DFT results

| Formula | Space group | Theory | Result | experiment |
|---|---|---|---|---|
| SnNiF4 | P-1 | Boltzmann equation in r²SCAN+U | coherence fraction κC/κL at 300 K (r2SCAN+U, BTE) 34.75 %; mean fractional phonon linewidth ⟨Γ/ω⟩ at T = 300 K from r²SCAN+U 7.1 % | - |
| TiGeO3 | R-3 | Boltzmann equation in r²SCAN+U+rVV10 | coherence fraction κC/κL at 300 K (r2SCAN+U, BTE) 3.32 %; mean relative phonon linewidth at 300 K (BTE, r2SCAN+U) 3.27 %; r2SCAN+U+rVV10 mean lattice thermal conductivity κl at 300 K 11.95 W/(m K) | - |
| tetragonal strontium nickel molybdate | - | Boltzmann equation in r²SCAN+U | coherence fraction κC/κL at 300 K (r2SCAN+U, BTE) 15.99 %; mean relative phonon linewidth at 300 K (BTE, r2SCAN+U) 3.58 % | - |
| AgAsO4 | C2/c | Boltzmann equation in r²SCAN+U | coherence fraction κC/κL at 300 K (r2SCAN+U, BTE) 2.90 %; r2SCAN+U Boltzmann-transport phonon thermal conductivity anisotropy factor (highest/lowest direction) at T = 300 K 3.11; lowest directional κL at 300 K (r2SCAN+U, phonon BTE) 4.40 W/(m K); mean fractional phonon linewidth ⟨Γ/ω⟩ at T = 300 K from r²SCAN+U 1.4 %; average lattice thermal conductivity at 300 K (r2SCAN+U) 9.27 W/(m K) | - |
| Y2Cu2O5 | Pnma | Boltzmann equation in r²SCAN+U | coherence fraction κC/κL at 300 K (r2SCAN+U, BTE) 6.91 %; mean fractional phonon linewidth ⟨Γ/ω⟩ at T = 300 K from r²SCAN+U 2.4 % | - |
| MoLaO3 | Pnma | Boltzmann equation in r²SCAN+U | coherence fraction κC/κL at 300 K (r2SCAN+U, BTE) 7.17 %; mean relative phonon linewidth at 300 K (BTE, r2SCAN+U) 2.20 % | - |
| tetragonal lead titanate | P4mm | Boltzmann equation in r²SCAN+U | coherence fraction κC/κL at 300 K (r2SCAN+U, BTE) 6.16 %; r2SCAN+U Boltzmann-transport phonon thermal conductivity anisotropy factor (highest/lowest direction) at T = 300 K 1.78; lowest directional κL at 300 K (r2SCAN+U, phonon BTE) 3.81 W/(m K); mean fractional phonon linewidth ⟨Γ/ω⟩ at T = 300 K from r²SCAN+U 3.4 %; average lattice thermal conductivity at 300 K (r2SCAN+U) 5.77 W/(m K) | thermal conductivity 2 W/(m K) (single crystal) |
| V4MgCu3O14 | P1 | Boltzmann equation in r²SCAN+U | coherence fraction κC/κL at 300 K (r2SCAN+U, BTE) 41.66 %; mean relative phonon linewidth at 300 K (BTE, r2SCAN+U) 4.97 % | - |
| Cu2Sr4O7 | P21/c | Boltzmann equation in r²SCAN+U | coherence fraction κC/κL at 300 K (r2SCAN+U, BTE) 10.40 %; r2SCAN+U Boltzmann-transport phonon thermal conductivity anisotropy factor (highest/lowest direction) at T = 300 K 1.34; lowest directional κL at 300 K (r2SCAN+U, phonon BTE) 3.31 W/(m K); mean relative phonon linewidth at 300 K (BTE, r2SCAN+U) 2.88 %; orientation-averaged phonon thermal conductivity at T = 300 K from r²SCAN+U Boltzmann transport calculations 3.77 W/(m K) | - |
| SrSCl | Immm | Boltzmann equation in r²SCAN+U | coherence fraction κC/κL at 300 K (r2SCAN+U, BTE) 3.90 %; r2SCAN+U Boltzmann-transport phonon thermal conductivity anisotropy factor (highest/lowest direction) at T = 300 K 2.10; lowest directional κL at 300 K (r2SCAN+U, phonon BTE) 2.58 W/(m K); mean relative phonon linewidth at 300 K (BTE, r2SCAN+U) 2.60 %; orientation-averaged phonon thermal conductivity at T = 300 K from r²SCAN+U Boltzmann transport calculations 3.60 W/(m K) | - |
| SrZnMnP2O8 | P-1 | Boltzmann equation in r²SCAN+U | coherence fraction κC/κL at 300 K (r2SCAN+U, BTE) 17.00 %; mean relative phonon linewidth at 300 K (BTE, r2SCAN+U) 3.00 % | - |
| aluminum vanadate | P-1 | Boltzmann equation in r²SCAN+U | coherence fraction κC/κL at 300 K (r2SCAN+U, BTE) 8.16 %; r2SCAN+U Boltzmann-transport phonon thermal conductivity anisotropy factor (highest/lowest direction) at T = 300 K 1.36; r2SCAN+U phonon thermal conductivity at 300 K in the direction of poorest heat conduction 6.67 W/(m K); mean relative phonon linewidth at 300 K (BTE, r2SCAN+U) 1.32 %; orientation-averaged phonon thermal conductivity at T = 300 K from r²SCAN+U Boltzmann transport calculations 7.97 W/(m K) | - |